Calculated properties

With transition-state theory with Eckart tunneling on ωB97M-V//ωB97X-D3(BJ), we obtain for the gas-phase ligand exchange Mo(CH2CHCH2)4 + Si2H6 → MoH(CH2CHCH2)3 + CH2CHCH2SiH2SiH3 (remark: not checked against measurements; part of the path wasn't followed, so the barrier may be higher) a log10(k∞/k_coll) at 100 °C of -22.6, a log10(k∞/k_coll) at 200 °C of -18.8, a log10(k∞/k_coll) at 300 °C of -16.4 and a log10(k∞/k_coll) at 400 °C of -14.7.
Calculations on near-surface diffusion of H away from the bulk in Co/Si-terminated CoSi(100) (10.3 H/nm² adlayer (8/cell), weakest-bound atom, 2.15–4.3 Å deep → subsurface ≤ 2.15 Å deep, most stable site of each range, rest on the surface) with BEEF-vdW on rescaled rev-vdW-DF2 geometries (remark: not checked against measurements; metastable, as a structure with two adatoms bonded lies lower; a lower minimum on the inner side makes the barrier from there higher; not the effective barrier, as the route passes a lower minimum that would trap the atom) yield a saddle-point energy relative to the initial site, ZPE not included of 0.39 eV.
Calculations on a threefold-coordinated Si atom with one dangling bond and three Si neighbours, near the interface between HfSiO₄ and Si(001) (0.6 Å into the Si from interface 1, the upper (001) face of Si against HfSiO4, total charge 0, reaction: Si• + H2S → Si-SH + H) with HSE06 (remark: one path at one site in one model; a route with other bond changes is lower; the released atom ends up bonded, not free; an end point may not be fully relaxed; more than one step, with one saddle converged; not checked against measurements) yield a transition-state energy, ETS, with the bare neutral dangling bond and H₂S in the gas phase as the energy zero of 1.31 eV.
Calculations on one Cs atom on free-standing graphene with a divacancy rebuilt as three pentagons and three heptagons with r²SCAN+rVV10 (remark: not checked against measurements) yield a barrier to cross the sheet from its landing position of 14.39 eV.
Calculations on the reaction ScCp3* → Sc(cyclo[CCHCHCHCH])Cp2* + H* on Sc/Si-terminated ScSi(010) (axes c < a < b) with RPBE//rev-vdW-DF2 (remark: this method puts whole depositions too far uphill; an adsorbate's ring lies on the surface, and has nearly left its metal) yield a ΔE_rxn (species adsorbed separately) of -0.37 eV.
With CCSD(T)//ωB97X-D3(BJ), we obtain for the gas-phase ion-pair formation e⁻ + Mn(MeCp)(CO) → Mn(CO)⁺ + MeCp⁻ + e⁻ (remark: not checked against measurements; spin-contaminated) a reaction threshold energy from thermochemistry at 0 K of 8.20 eV.
Calculations on a Hf-for-In substitution in ordered In₀.₂₅Al₀.₇₅As in #215 (ordered structure, atoms exchanged with the bulk elements) with r²SCAN with HSE06 band edges (remark: not checked against measurements) yield a ΔHf (EF = E_VBM + Eg/2) of 0.34 eV and an energetically most favorable charge state, Fermi level halfway between VBM and CBM of 1 e.
Calculations on an O atom (neighbours Ga at 1.83 Å (which has 4 O), In at 2.12 Å (6 O), In at 2.18 Å (6 O)) in amorphous In-Ga mixed oxide with a molar In-to-Ga ratio of 2:1 (defect-free, melt-quenched sample 1, broadened by 1 eV, energy scale aligned to the experimental peak of ZnO) with r²SCAN with a full core hole (remark: such values missed their lab check; a learned potential made the glass) yield an oxygen K-edge XAS onset (0.25 Mb cross-section threshold) of 531.87 eV, a centre of gravity of the oxygen K-edge X-ray absorption spectrum over 528–548 eV of 538.29 eV, an oxygen K-edge absorption peak energy (1st of 2 peaks) of 533.2 eV and a photon energy of O K-edge absorption peak 2 of 2 of 536.6 eV.
With harmonic transition-state theory on rev-vdW-DF2, we obtain for the reaction of adsorbed Ru(OH) with adsorbed H to give adsorbed Ru and adsorbed H₂O on Al/Ru-terminated RuAl(110) (remark: this method missed its lab check on barriers; the saddle is only one stage's, and another may be higher; DFT didn't follow the whole path) a log10 of the forward reaction rate per site in s⁻¹ at unit coverages and 200 °C of -2.5, a log10 of the forward reaction rate per site in s⁻¹ at unit coverages and 300 °C of 0.0, a log10 of the forward reaction rate per site in s⁻¹ at unit coverages and 400 °C of 1.8 and a log₁₀(k_−1/s⁻¹), reverse step, per site with θ = 1 for each reacting adsorbate, T = 300 °C of 9.5.
With transition-state theory with Eckart tunneling on PBE0-D3(BJ)//ωB97X-D3(BJ), we obtain for the ligand exchange Mo(N(CH₃)₂)4 + Al(CH₃)₃ → Mo(N(CH₃)₂)3(CH₃) + Al(N(CH₃)₂)(CH₃)₂ in the gas phase (remark: not checked against measurements; overstated, as the saddle lies below the reactants) a log10 of the high-pressure-limit rate constant (cm³ molecule⁻¹ s⁻¹) at 100 °C of -16.1, a log10 of the high-pressure-limit rate constant (cm³ molecule⁻¹ s⁻¹) at 200 °C of -15.8, a log10 of the high-pressure-limit rate constant (cm³ molecule⁻¹ s⁻¹) at 300 °C of -15.6 and a log10 of the high-pressure-limit rate constant (cm³ molecule⁻¹ s⁻¹) at 400 °C of -15.4.
Calculations on the product complex of the gas-phase ligand exchange Ti(CH3CH(CH3)O)4 + Al(CH3)3 → Ti(CH3CH(CH3)O)3(CH3) + Al(CH3CH(CH3)O)(CH3)2 (S = 0) with r²SCAN-D4//ωB97X-D3(BJ) (remark: not checked against measurements) yield a ΔH_298 with respect to the isolated reactants of -163.3 kJ mol⁻¹.
With HSE06, we obtain for interstitial B in monoclinic ZrO2 in P21/c (remark: a lower state may be missing; the host's gap may be too narrow; this method missed its lab check) a (+/3-) charge transition level above the VBM of 4.75 eV and a (+/3-) charge transition level below the CBM of 0.54 eV.
Calculations on the reaction Ir(CH2CHCHCH2)(Cp)* → Ir(CH2CHCCH2)(Cp)* + H* on Ir(211) precovered with 7.7 CO per nm² (simulation cell of 1.82 nm² in the surface plane) with r²SCAN+rVV10//rev-vdW-DF2 (remark: the same calculation in rev-vdW-DF2 missed its lab check on clean surfaces' barriers; the clean surface was searched harder than the layer; it binds differently on the clean surface) yield a coverage-induced shift of the transition-state energy from its clean-surface value, both relative to the gas phase of 2.25 eV.
With ωB97M-V/SMD//B3LYP-D4, we obtain for the aqueous Zr–O cleavage reaction between NH₂OH (reacting at its O site) and Zr(OH)₃-OZr(OH)₃ (a molecular model of ZrO₂) (pathway with the entering group first bound to the metal, at 1 M etchant with 3 more explicit waters) (remark: this method missed its lab check; in ωB97M-V/SMD it lies below a neighboring minimum, so is no barrier from that side; includes the metal's uptake of water; the metal may hold too few waters; forms with a further bridge, which can be much lower, were left out) a Gibbs free energy of the first transition state (Zr-O bond formation and H transfer) relative to the separated reactants at 25 °C of -52.1 kJ mol⁻¹.
With HSE06-D3(BJ)//r²SCAN+rVV10 with a ωB97M-V cluster correction, we obtain for the reaction N-H* + BMe3 → N-BMe2* + CH4 (first ligand exchange) on NH₂/NH-terminated β-Si₃N₄(0001) (6.0 and 6.0 nm⁻², respectively) (periodic cell with a 1.50 nm² cross section) (remark: r2SCAN+rVV10 missed its lab check on barriers) an activation energy Ea measured from the adsorbed state of 1.66 eV, a relative energy of the TS (separated reactants = 0) of 0.77 eV, a reverse barrier from the adsorbed products of 2.36 eV and an overall Ea (max. rise from any state to a later state, incl. desorption) of 1.66 eV.
With RPBE//r²SCAN+rVV10, we obtain for the reaction PH3(g) → PH2* + H* (dissociative adsorption) at the two atoms of one dimer (bare Si and bare Si) on 2×1-reconstructed 3C-SiC(001) surface, otherwise fully H-terminated (1.52 nm² slab cell) (remark: not checked against measurements) an adsorption energy of the reactant before it reacts (negative values mean binding) of -0.49 eV and a ΔE_rxn from the separated reactants to the product of -2.41 eV.